Mg2Ni3O8 (space group #12), substitutional Pt on the Ni site (Pt(Ni)) (site 1 of 2), 1-in-6 replacement / PBEsol+DMFT / maximum long-time d-shell magnetic moment in the paramagnetic phase 0.043 μB / largest instantaneous d-shell magnetic moment 1.179 μB
TiSbSe4 (space group #12) / LDA (remark: without LO-TO splitting) / ω_max(Γ) 277 cm⁻¹